Calculated properties

r²SCAN gives an O atom (bonded to 3 In; to 3 In and 1 Zn without the defect; 2.28 Å from the defect) at an O vacancy (charge +2; the missing O was bonded to 3 In; nearest metals In at 2.3 Å, In at 2.4 Å, In at 2.8 Å, In at 3.6 Å and In at 3.6 Å) in amorphous oxide with a metal composition of In:Ga:Zn = 4:1:1 (remark: not checked against measurements; a learned potential made the glass; includes a lasting rearrangement of the glass; without the cell's charged background, about 0.2 eV higher per unit of positive charge; with the core hole its sign may differ) an O 1s XPS binding energy shift (initial-state approximation) referenced to the mean of all O sites in the defect-free film of -0.13 eV and an initial-state O 1s core-level shift (CLS) from the same atom's binding energy in the pristine structure of 0.34 eV.
rev-vdW-DF2 predicts that the band of the Mo-O stretch of OH bonded to two La and Mo (one mode per cell) at the reacting site after the step O-H* + MoO2Cl2 → O-MoO2Cl* + HCl on hydroxylated hexagonal La2O3(0001), with 10.0 OH per nm² (1.2 nm² cell) (remark: one of several forms of this termination; the product may have lower forms) has an average length of the stretching bonds of 2.086 Å.
r2SCAN+rVV10 gives HCOOH adsorbed on Ge(100)-(2×1), with one OH and one H on each dimer, and every OH on the same side of the row (coverage 0.78 per nm², intact) (remark: not checked against measurements) an E_ads (negative for stable adsorption) of -0.87 eV.
r²SCAN predicts that vanadium in place of an ruthenium atom in amorphous Ru50Zr50 (arithmetic mean over sites) (remark: this method missed its lab check; a learned potential made the glass; some hops end in hardly any well; some hops differ from the host atom's; sites were chosen for an easy hop of the host's atom) has an Ea(vacancy hop) − Ea(Ru self-hop), from barrier difference minus vacancy binding of 0.37 eV.
r2SCAN+rVV10//rev-vdW-DF2 predicts that the reaction CH3CH2I* → CH3CHI* + H* on Ru(0001) precovered with 1.3 hfac per nm² (1.59 nm² cell, hfac: hexafluoroacetylacetonate) (remark: the same calculation in rev-vdW-DF2 missed its lab check on clean surfaces' barriers; only an estimate, as no saddle converged; further bonds break past the saddle) has a barrier height from the adsorbed reactant to the transition state of 0.63 eV and a reverse activation energy relative to the separately adsorbed products of 0.96 eV.
HSE06 predicts that the (Li_i + C_O) complex in α-quartz silica in P3_221 (M_tot = 1 μ_B at q = +2, M_tot = 2 μ_B at q = +1, metastable state at q = +1) (remark: one charge is never the lowest (negative U); the pair isn't bound at some charges; from an extrapolated curve; such values missed their lab check) has a reorganisation energy λ for q = +1, starting at the q = +2 equilibrium geometry of 3.37 eV.
optB86b-vdW predicts that a parallel bilayer of MoSi2N4 sliding from AbBcBbA BcCaCcB to AbBcBbA CaAbAaC stacking (at +2% biaxial strain, sites lettered from the bottom, anions in capitals) (remark: not checked against measurements) has an in-plane lattice parameter a constrained to the monolayer value with the stated strain applied of 2.961 Å, a change in the electrostatic potential offset (upper vacuum plateau minus lower) of -345.9 mV, a switchable P_2D (half the absolute change in vertical dipole per area) of 1.531 pC/m, an interlayer shear strength of 529 MPa, a 2D elastic tensor component C11 of one layer of 475.8 N/m and a 2D elastic tensor component C12 of one layer of 121.1 N/m.
HSE06+rVV10 on r2SCAN+rVV10 geometries predicts that single Mg atom on free-standing ML 1H-MoTe2 with one empty Te column (remark: not checked against measurements; may not be converged; assumes that the spin changes freely; leaving the opening costs more; at its deepest site the atom has taken the place of one Mo, which it pushed off) has a through-sheet diffusion barrier from the deepest site of 1.09 eV.
ωB97M-V//ωB97X-D3(BJ) predicts that gaseous Sc(iPr)Cl (name: chloro(isopropyl)scandium) (remark: not checked against measurements) has an AEA (anion rearranges) of 0.91 eV.
GGA-PBEsol predicts that the band of the symmetric Ru-O stretch of O bonded to Ir and Ru (one mode per cell) at the reacting site after the step RuO4 → RuO3* + O* on bare Ir(111) (1.0 nm² cell) (remark: not checked against measurements; the product may have lower forms) has an IR band intensity per simulation cell (electric field along the surface normal) of 1.6 km/mol.
PW6B95-D3(BJ)//ωB97X-D3(BJ) gives the gas-phase oxidative-addition pathway from Pt(CH3)2(CO)2 + H2O to PtH(CH3)2(OH)(CO)2 (remark: the same calculation in ωB97M-V missed its lab check on activation energies) a H(TS) − H(separated reactants) at 298 K on the singlet (S = 0) surface of 289.5 kJ mol⁻¹.
rev-vdW-DF2 gives subsurface F interstitial at the Si-terminated IrSi(011) surface (cell axes ordered b < a < c, 5.1 atoms/nm² of F (4 per cell), weakest-bound adatom at its most stable site with depth 2.15–4.3 Å, remaining adatoms on the surface) (remark: this method missed its lab check on pure metals; a whole plane shifted sideways, so it may depend on the slab's size) an energy referenced to fluorine adsorbed on the surface of 4.64 eV.
G0W0@ωB97X-D3(BJ)//ωB97X-D3(BJ) predicts that gaseous In(CH2Ph)Cl2 (name: (benzyl)dichloroindium) (remark: not checked against measurements) has a negative of the energy of occupied level 14 relative to vacuum, counted from the highest, degenerate levels grouped of 15.9 eV, a negative of the energy of occupied level 15 relative to vacuum, counted from the highest, degenerate levels grouped of 17.4 eV, a negative of the energy of occupied level 16 relative to vacuum, counted from the highest, degenerate levels grouped of 19.4 eV, a negative of the energy of occupied level 17 relative to vacuum, counted from the highest, degenerate levels grouped of 20.0 eV, a negative of the energy of occupied level 18 relative to vacuum, counted from the highest, degenerate levels grouped of 22.0 eV and a negative of the energy of occupied level 19 relative to vacuum, counted from the highest, degenerate levels grouped of 23.6 eV.
r²SCAN gives wurtzite AlN with Ca on 16.7% of the cation sites and Hf on 16.7% of the cation sites ((0001) film at -1% biaxial strain, one quasi-random Al32Ca8Hf8N48 cell, uniform polarization reversal through the layered hexagonal structure) (remark: the same calculation in r2SCAN+rVV10 missed its lab check; real films switch at far lower fields) an intrinsic coercive field for forward switching, from the steepest slope of the energy path of 32.0 MV/cm and an intrinsic switching field from the maximum slope of the energy path, backward of 32.1 MV/cm.
ωB97M-V//ωB97X-D3(BJ) gives gaseous Rh(OOH)Cl2 (remark: a ground state's spin is unsure) a relative energy of the triplet state (singlet taken as zero) of 19.8 kJ mol⁻¹.
HSE06 on r2SCAN+rVV10 geometries gives polar Pca2₁ Hf0.5Zr0.5O2 containing Ba on 3.12% of cation sites together with compensating O-site vacancies on 1.56% of O sites ((111) epitaxial film, -3% biaxial strain, alloy modeled by one Zr16Hf15BaO63 SQS, polarization reversal of 32 formula units along the lowest path found without constraints) a calculated VBM–CBM gap (at the transition state) of 5.4 eV.
r2SCAN+rVV10//rev-vdW-DF2 predicts that CH3CH2OH* → CH3CH2O* + H* on Cp-precovered Rh(111) (1.9 Cp/nm²) (lateral cell area: 1.57 nm²) (remark: the same calculation in rev-vdW-DF2 missed its lab check on clean surfaces' barriers; the slab's lower magnetic state isn't used) has a barrier height from the adsorbed reactant to the transition state of 0.65 eV and a reverse activation energy relative to the separately adsorbed products of 0.94 eV.
GGA-PBEsol predicts that polar orthorhombic (Pca21) ZrO2 with Al on 6.25% of the cation sites and compensating vacancies on 1.56% of the O sites, with the dopants filling adjacent cation planes in turn, normal to the polar phase's c axis (stress-free, Zr30Al2O63 cell, single domain, axis 1 the long one and 3 along the polarization as counted from fluorite) (remark: not checked against measurements) has a C44 of 72 GPa, a C55 of 68 GPa and a C66 of 107 GPa.
HSE06 predicts that S on N's site near the interface of Al2O3 on GaN(0001) (4.1 Å into the GaN from interface 1, the Ga face, (0001), of GaN against Al2O3) (remark: one site in one model; shallow levels aren't counted) has a charge state with the lowest formation energy at every Fermi level in the GaN gap of 1 e.
optB88-vdW//rev-vdW-DF2 predicts that the H2* + F* → HF* + H* step on the Hf/N-terminated (100) facet of HfN (remark: the same calculation in rev-vdW-DF2 missed its lab check; freeing the products takes more than this barrier; only an estimate, as no saddle converged; a reactant or product has no intact minimum) has an activation energy Ea (reference: reactants adsorbed separately) of 1.61 eV.
PBEsol on HSE06 geometries predicts that the (Fe_Ga + B_Ga) complex in alpha-gallium nitride (charge +1, spin 3, about C1 symmetry, nucleus: B with 3 N at 1.52 to 1.53 Å, part of the defect, 3.16 Å from the atom with the most spin) (remark: a state with opposed spins is lower; not HSE06's ground state) has an isotropic ¹¹B hyperfine coupling constant of 1.70 MHz, a b(¹¹B) (A∥ = a + 2b) of 0.61 MHz, a ¹¹B quadrupolar coupling constant CQ of 3.39 MHz and a spin density integrated over the atom's Voronoi cell of 0.017 electrons.
HSE06 predicts that a vacant O site near the interface of the Hf0.5Zr0.5O2/SiO2 stack on the (001) face of Si (0.1 Å into the amorphous SiO2 from interface 2, the first interface of SiO2 with Hf0.5Zr0.5O2, at a site bonded to 1 Hf + 1 Si + 1 Zr) (remark: one site in one model) has a net spin moment, q = 0 of 0.00 μB and a smallest Si-Hf spacing across the vacancy for defect charge 0 of 2.96 Å.
ωB97X-D3(BJ) gives the gas-phase reaction SiCl(NH2)3 + NH3 → Si(NH2)4 + HCl a R_Si–Cl (reacting bond in reactant 1) of 2.07 Å, a Mayer bond order of the reacting Si-Cl bond in the first reactant of 1.10, a Hirshfeld partial charge on the Si atom of the first reactant of 0.44 e, a H–N bond length (reacting bond, second reactant) of 1.01 Å and a Mayer bond order of the second reactant's reacting hydrogen–nitrogen bond of 1.00.
GGA-PBEsol gives B diffusion along the Cu(111)/Ru(0001) coincidence interface (near-coincidence match 13:12, rotated through 16.1°, Ru layer strained in plane by -2.7% and -2.7%) (remark: the same calculation in r2SCAN missed its lab check; an idealized interface) a B interstitial migration barrier along [-101] of 0.80 eV and a B interstitial migration barrier along [1-21] of 0.80 eV.
harmonic transition-state theory on optB88-vdW//rev-vdW-DF2 gives the reaction Co(Me-amd)2* → Co(Me-amd)* + Me-amd* on Co(0001) (Me-amd: N,N'-dimethylacetamidinate) (remark: the same calculation in rev-vdW-DF2 missed its lab check on barriers) a log10 k_fwd (s⁻¹) at 200 °C of 4.6, a log10 k_fwd (s⁻¹) at 300 °C of 6.4, a log10 k_fwd (s⁻¹) at 400 °C of 7.6, a log10 of the reverse reaction rate per site in s⁻¹ at unit coverages and 300 °C of 5.0 and a log10 of the reactive uptake coefficient per gas-surface collision at T = 300 °C of 0.0.
transition-state theory on HSE06-D3(BJ)//r2SCAN+rVV10 with a ωB97M-V cluster correction predicts that the etch step (*N)SiF3 + CHF3(g) → *N(CHF2) + SiF4(g) (CHF3 breaking the last Si-N back bond; once the site has reacted with 2 HF) on β-Si3N4(0001) surface with 6.0 NH2 groups and 6.0 NH groups per nm² (1.50 nm² slab model) (remark: r2SCAN+rVV10 missed its lab check on barriers) has a log₁₀[r(1 Torr, 25 °C)/s⁻¹] for reaction from the gas phase (r per free site) of -55.5, a log₁₀[r(1 Torr, 250 °C)/s⁻¹] for reaction from the gas phase (r per free site) of -31.4, a log₁₀[r(1 Torr, 600 °C)/s⁻¹] for reaction from the gas phase (r per free site) of -18.3, a log10 of the rate constant in s⁻¹ for reaction from the adsorbed state at 25 °C of -49.7, a log10 of the rate constant in s⁻¹ for reaction from the adsorbed state at 250 °C of -23.7 and a log10 of the rate constant in s⁻¹ for reaction from the adsorbed state at 600 °C of -9.9.
ωB97M-V//ωB97X-D3(BJ) gives the gas-phase dissociative electron attachment e⁻ + Hf(allyl)(NMe2)3 → Hf(NMe2)3⁻ + allyl (remark: not checked against measurements) a thermochemical reaction threshold ΔE(0 K) of 2.96 eV.
r2SCAN + Landauer transport gives Cl substituting for Al at the Σ5 (310)[001] symmetric tilt grain boundary in θ-CuAl2 (1.1 solute atoms/nm²) (remark: this method missed its lab check on pure metals' clean boundaries; may include another fault beside the boundary; may not be converged) an added area-specific resistance vs. the undoped boundary of 0.193 fΩ m², a specific resistance of 0.695 fΩ m², a mean electron reflection probability of 39.2 % and a specific Landauer conductance (per unit area) of 0.5635 ×10¹⁵ S/m².
HSE06 gives the (Ti_Hf + La_Hf) complex in zircon-type hafnium silicate (charge +1, spin 1, about C1 symmetry, nucleus: O with 1 Si at 1.64 Å and 1 Hf at 2.07 Å, with the most spin) a ¹⁷O A_iso of -29.7 MHz, an A_dip(¹⁷O) (A∥ = A_iso + 2A_dip) of -49.2 MHz, a ¹⁷O nuclear quadrupole coupling e²Qq/h of -9.71 MHz, a quadrupolar asymmetry parameter ηQ of 0.75, a spin density integrated over the atom's Voronoi cell of 0.601 electrons and a Ns↑ − Ns↓ in the atom's PAW sphere of 0.012 electrons.
DD-PBE0 on HSE06 geometries predicts that Hf on Al's site next to S on N's site in wurtzite AlN in P63mc (charge +1, spin 1/2, about Cs symmetry, nucleus: Al with 3 N at 1.85 to 1.86 Å and 1 S at 2.21 Å, 3.83 Å from the atom with the most spin) (remark: the isotropic part lacks core polarization) has a ²⁷Al isotropic hyperfine coupling constant of 42.7 MHz and a ²⁷Al anisotropic hyperfine constant b (A∥ = a + 2b) of 3.74 MHz.
ωB97M-V/SMD//B3LYP-D4 gives the aqueous cleavage of the Al-O bond of Al(OH)2(H2O)-OAl(OH)2(H2O) (a cluster model of Al2O3) by H2PO4⁻ (3 further explicit waters, etchant at 1 mol/L, a path on which the metal first binds the new group) (remark: this method missed its lab check; includes the metal's uptake of water; the metal may hold too few waters; forms with a further bridge, which can be much lower, were left out) a reactant complex (RC) electronic energy relative to infinitely separated reactants of -108.5 kJ mol⁻¹, an electronic energy of TS1 (Al–O bond formation and H transfer) relative to the separated reactants of -90.6 kJ mol⁻¹ and a relative electronic energy of the product complex (separated reactants set to zero) of -125.3 kJ mol⁻¹.
r²SCAN predicts that one fluorine atom introduced into the amorphous Ta75Si25 structure (one supercell, highest-energy transition state of the easiest percolating path, with Ta atoms at 2.10, 2.11 and 2.47 Å, ZPE not included) (remark: not checked against measurements; for H in metallic glasses such barriers are mostly above the measured ones; a learned potential made the glass) has an overall activation barrier per atom for permeation from F2 in the gas phase of -0.85 eV and an activation energy for diffusion of 1.58 eV.